gaseous SnMe3(SiCl3), name: trimethyl(trichlorosilyl)tin by PBE0-D3(BJ)//ωB97X-D3(BJ) (remark: not checked against measurements) => vertical ionization energy 9.19 eV, adiabatic ionization potential 8.42 eV, EA_ad 0.59 eV, vertical detachment energy of the anion 1.96 eV
monoclinic hafnia (space group P2₁/c, monoclinic), C_O–Sn_Hf pair, charge +4, at a 3-fold site of O, C1 symmetry, local vibrational mode: the highest of 3, mainly a stretch of O-C by DFT (r2SCAN) (remark: its lab check passed, but had no case like this) => ¹²C→¹³C isotope shift of the harmonic frequency for the defect's C atom -42.9 cm⁻¹, ¹⁶O → ¹⁸O isotope shift of the harmonic frequency for an O atom 1.27 Å from the defect C atom -17.3 cm⁻¹
gaseous IrOF4, name: tetrafluorooxoiridium by ωB97M-V//ωB97X-D3(BJ) => iridium 5d content of the orbital vacated by vertical electron removal 44 %, oxygen 2p content of the orbital vacated by vertical electron removal 33 %, fluorine 2p content of the orbital vacated by vertical electron removal 23 %, r_rms (ionized orbital, vertical ionization) 1.4 Å
elementary step *SiF → *F + *Si on Rh(211) by RPBE//rev-vdW-DF2 (remark: not checked against measurements) => surface reaction energy ΔE, each adsorbate in its own cell 1.05 eV
2D NbOBr₂ (monolayer, NbOI₂ prototype), energy-minimized from a polar starting model by DFT (PBEsol) (remark: not checked against measurements) => lattice constant along the metal-oxygen chain axis 3.864 Å, lattice constant along the halogen-bridged axis 6.966 Å, distance between the top and bottom atomic planes 4.17 Å, metal dimerization (long minus short metal-metal distance across the halogen bridges) 0.968 Å, in-plane electric polarisation (P_2D) 122 pC/m, effective charge per metal atom averaged over the polar displacement 10.2 e
the reaction CH2CH* → CH2C* + H* on Si-terminated TaSi2(10-12) by rev-vdW-DF2 => C-H separation at the saddle point for the dissociating bond 1.54 Å, TS imaginary mode frequency with a frozen slab (absolute value) 1004 cm⁻¹, Bader charge on the adsorbate in the transition state (net) -1.49 e, ZPE(TS) − ZPE(reactant state) -0.14 eV
gaseous TiCl2(OH)2⁻, doublet, anion of: dichlorodihydroxotitanium by ωB97X-D3(BJ) => zero point energy (ZPE) 0.752 eV, lowest harmonic vibrational wavenumber 87 cm⁻¹, ω_max (harmonic) 3907 cm⁻¹
hydrogen-passivated silicon (001) 2×1 surface at −3.0% strain parallel to the surface, reaction H* + H* → H2(g) (recombinative desorption; both atoms leave one Si atom) with both atoms from the first of two neighbouring top atoms that aren't dimerised (SiH-H and SiH-H), lateral cell area of 2.22 nm² by r2SCAN+rVV10 (remark: not checked against measurements) => reaction energy ΔE_r to the isolated products 1.63 eV, energy change of reaction up to the adsorbed products 1.59 eV, energy of desorption of the gaseous product 0.04 eV
Sb substituting for Ti in amorphous Ti₄₂C₁₇N₄₁, mean of the per-site values by DFT (r2SCAN) (remark: not checked against measurements; a learned potential made the glass; some hops differ from the host atom's; sites were chosen for an easy hop of the host's atom) => defect-pair binding energy with a neighbouring V_Ti (positive: attractive, negative: repulsive) 1.02 eV, Q − Q_self for the vacancy hop, with Ti as the self-diffusing atom (barrier difference less binding) -1.45 eV
amorphous Ga-Zn oxide (Ga:Zn = 1:2), Zn atom (bonded to 4 O; 3.13 Å from the defect) at interstitial H (charge +1; as a hydroxyl; nearest metals Zn at 2.3 Å, Ga at 2.4 Å, Ga at 2.8 Å, Zn at 3.0 Å and Zn at 3.1 Å) by LAK on r2SCAN geometries (remark: such values missed their lab check; a learned potential made the glass; includes a lasting rearrangement of the glass) => ⁶⁷Zn NMR quadrupolar coupling parameter C_Q -23.1 MHz
an adlayer of NiCp on Si-terminated NiSi2(111), 1.15 nm² cell by optB88-vdW//rev-vdW-DF2 (remark: not checked against measurements) => average formation energy per adsorbate at a coverage of 0.9 nm⁻², relative to bulk Ni and gas-phase CH₄ and H₂ 4.64 eV, average formation energy per adsorbate at a coverage of 1.7 nm⁻², relative to bulk Ni and gas-phase CH₄ and H₂ 4.59 eV, average formation energy per adsorbate at a coverage of 2.6 nm⁻², relative to bulk Ni and gas-phase CH₄ and H₂ 4.55 eV, average formation energy per adsorbate at a coverage of 3.5 nm⁻², relative to bulk Ni and gas-phase CH₄ and H₂ 4.86 eV, average formation energy per adsorbate at a coverage of 5.2 nm⁻², relative to bulk Ni and gas-phase CH₄ and H₂ 5.76 eV
amorphous Ga-Zn oxide (Ga:Zn = 5:1), Ga atom (bonded to 4 O; 2.97 Å from the defect) at an O vacancy (charge +2; the missing O was bonded to 2 Ga and 1 Zn; nearest metals Ga at 2.0 Å, Zn at 2.4 Å, Ga at 2.9 Å, Ga at 3.0 Å and Ga at 3.1 Å) by HSE06 on r2SCAN geometries (remark: such values missed their lab check; a learned potential made the glass; includes a lasting rearrangement of the glass) => ⁷¹Ga quadrupolar coupling constant C_Q -18.7 MHz
Si3Ge (P-4m2) with In on 2.08% of the Si sites (7.5×10²⁰ cm⁻³), ordered alloy, periodic array of neutral dopants, site beside 2 Si and 2 Ge, at the undoped r2SCAN lattice, site symmetry mm2, no spin-orbit coupling by LAK on r2SCAN geometries (remark: not checked against measurements; another form is close in energy, and other methods may prefer it) => shift of the lowest VBM sublevel (doped − undoped) 0.145 eV, spectral weight of the lowest sublevel of the split valence band edge 45 %, E_v(doped) − E_v(undoped) for the second-lowest sublevel of the split edge 0.204 eV, spectral weight (SW) of the second lowest of the levels split from the top of the valence band 42 %
tantalum carbide (space group Fm3̄m, cubic), mode I cleavage on (111), cleaved between atomic layers 1.29 Å apart, one surface C-terminated and the other Ta-terminated by DFT (r2SCAN) (remark: not checked against measurements) => relaxed W_sep (1×1 cell, total for the two surfaces) 8.57 J m⁻², rigid decohesion energy (sum over both surfaces, no relaxation) 10.19 J m⁻², critical cleavage stress σ_c for rigid separation 70.4 GPa, critical opening δ_c at peak cohesive stress 0.67 Å, rigid separation energy per cut bond 1.83 eV
isolated slab with 6 metal-atom layers built from bulk P42/nmc ZrO₂ in the (101) orientation, 3.6 × 3.6 × 5.2 Å cell setting, bare surfaces, 2 Zr replaced by Gd in the topmost cation layer and 1 O removed from the slab per 45 Å² cell by r2SCAN+rVV10 (remark: not checked against measurements; the k-mesh can miss a band edge; 4f levels left out) => ionization energy (IE) on the side nearer the dopant atoms 6.86 eV, ionisation potential of the surface furthest from the dopants 6.99 eV, χ (dopant-side surface) 2.77 eV, χ (surface far from the dopants) 2.89 eV, calculated electronic band gap (counting any surface states) 4.09 eV
S + Cd system (two neutral atoms in free space), lowest-energy state found, zero impact parameter, as a function of c.m. collision energy by scalar-relativistic Hartree-Fock (remark: not checked against measurements) => distance of closest approach at 1000 eV 0.563 Å, distance of closest approach at 3000 eV 0.3823 Å
an isolated pair of neutral Rb and Xe atoms, lowest electronic state found, relative to the separate atoms by scalar-relativistic ωB97M-V (remark: not checked against measurements) => V(r = 0.7 Å) 1008.2 eV, V(r = 0.8 Å) 617.3 eV, V(r = 0.9 Å) 397.2 eV, V(r = 1 Å) 268.5 eV, V(r = 1.1 Å) 187.9 eV, V(r = 1.2 Å) 133.9 eV
the reaction NiF2* → NiF* + F* on Ni/Si-terminated NiSi(111) by RPBE//rev-vdW-DF2 (remark: the saddle has no imaginary mode on a rigid slab; the surface itself rearranges; the barrier may be too low, as DFT didn't follow the whole path) => activation energy (E_a) relative to the adsorbed reactant state 0.06 eV
reaction C6H6* → cyclo[CCHCHCHCHCH]* + H* on Mo/N-terminated β-Mo2N(001) by harmonic transition-state theory on optB88-vdW//rev-vdW-DF2 (remark: the same calculation in rev-vdW-DF2 missed its lab check on barriers) => log10 k_f(200 °C) in s⁻¹ 1.4, log10 k_f(300 °C) in s⁻¹ 3.4, log10 k_f(400 °C) in s⁻¹ 4.8, 300 °C reverse rate constant per site at unit coverages, log10(k/s⁻¹) 6.9, log10 of the reactive sticking coefficient at 300 °C 0.0
CH₃CO(a) → CH₃C(a) + O(a) on the Ru(101̄5) facet by rev-vdW-DF2 => C-O separation at the saddle point for the dissociating bond 1.77 Å, TS imaginary mode frequency with a frozen slab (absolute value) 445 cm⁻¹, Bader charge on the adsorbate in the transition state (net) -0.93 e, ZPE(TS) − ZPE(reactant state) -0.05 eV
the gas-phase oxidative addition IrCp(CO) + CH4 → IrH(CH3)Cp(CO) by ωB97X-D3(BJ) => ΔS_rxn at 298 K and 1 bar -154.3 J/(mol K), zero-point vibrational energy contribution to the heat of reaction 6.3 kJ mol⁻¹
Cu(P(CH₃)₃)* → Cu* + P(CH₃)₃* on Cu(111) by harmonic transition-state theory on RPBE//rev-vdW-DF2 => log10 k_f(200 °C) in s⁻¹ 1.4, log10 k_f(300 °C) in s⁻¹ 3.3, log10 k_f(400 °C) in s⁻¹ 4.6, 300 °C reverse rate constant per site at unit coverages, log10(k/s⁻¹) 8.3
amorphous indium gallium zinc oxide with an atomic ratio of In:Ga:Zn = 1:1:4, O atom (bonded to 2 Ga and 1 Zn; 2.77 Å from the defect) at an O vacancy (charge +2; the missing O was bonded to 1 Ga and 3 Zn; nearest metals Zn at 2.2 Å, Zn at 2.4 Å, Ga at 2.4 Å, Zn at 2.6 Å and Ga at 3.1 Å) by DFT (r2SCAN) (remark: such values missed their lab check; a learned potential made the glass) => ¹⁷O quadrupolar coupling constant C_Q 4.98 MHz, electric-field-gradient (EFG) asymmetry η 0.50
IrI3 on Ir(111) by optB88-vdW//rev-vdW-DF2 (remark: the same calculation in rev-vdW-DF2 missed its lab check on binding energies) => harmonic-oscillator adsorption free energy at 10 Pa, 200 °C -4.48 eV, harmonic-oscillator adsorption free energy at 10 Pa, 300 °C -4.18 eV, harmonic-oscillator adsorption free energy at 10 Pa, 400 °C -3.88 eV